Calculated properties

With PBEsol, we obtain for LaYCuS4 (I4mm, tetragonal) (at 5 GPa) a (V − V0)/V0 of -4.889 %.
Calculations on Pb3SeTe2 (P-3m1, trigonal) (at 1 GPa) with PBE yield a (V − V0)/V0 of -2.281 %.
With PBEsol, we obtain for BaPbZr2O6 (P4/mmm, tetragonal) (at 9 GPa) a (V − V0)/V0 of -4.748 %.
Calculations on TaNbC2 (P-6, hexagonal) (at 7.5 GPa) with PBE yield a (V − V0)/V0 of -2.970 %.
Calculations on In4Ga2PAs5 (P3m1, trigonal) (at 3 GPa) with PBEsol yield a (V − V0)/V0 of -4.424 %.
With PBE, we obtain for ScYAl2O6 (P-3m1) (at 10 GPa) a (V − V0)/V0 of -4.842 %.
Calculations on YRh2Si2 (I4/mmm, tetragonal) (at 4 GPa) with r²SCAN yield a (V − V0)/V0 of -2.268 %.
With r²SCAN+rVV10, we obtain for Ge2Si5C5 (P3m1, trigonal) (at 1 GPa) a (V − V0)/V0 of -1.234 %.
Calculations on alpha-Bi2Se3 (at 6 GPa) with PBE+D3(BJ) yield a (V − V0)/V0 of -9.865 %.
Calculations on GeSiC2 (R3m, rhombohedral) (at 1.5 GPa) with PBE+D3(BJ) yield a (V − V0)/V0 of -21.83 %.
With PBE, we obtain for LaPdInO4 (I4mm, tetragonal) (at 16 GPa) a (V − V0)/V0 of -9.730 %.
Calculations on WMoTe4 (P-6m2, hexagonal) (at 2 GPa) with rev-vdW-DF2 yield a (V − V0)/V0 of -4.518 %.
Calculations on BaSrPt2O6 (P-6m2) (at 7.5 GPa) with r²SCAN yield a (V − V0)/V0 of -6.989 %.
Calculations on CuIn (R-3m, rhombohedral) (at 5 GPa) with PBE yield a (V − V0)/V0 of -6.446 %.
With r²SCAN, we obtain for HfNb2N3 (P4/mmm, tetragonal) (at 4.5 GPa) a (V − V0)/V0 of -1.420 %.
Calculations on Ta2Re2SeTe7 (P3m1) (at 1.5 GPa) with r²SCAN+rVV10 yield a (V − V0)/V0 of -3.549 %.